Simulation summary

compound	symmetry	method	remark	PtCuTe$_{2}$–PtCuS$_{2}$ mixing energy (P4/mmm endmembers as reference) [meV atom⁻¹]
Pt$_{2}$Cu$_{2}$TeS$_{3}$	I4/mmm, tetragonal	SevenNet-l3i5 (machine-learned potential)	doubtful: the cell and its end members may not have kept one structure	29.20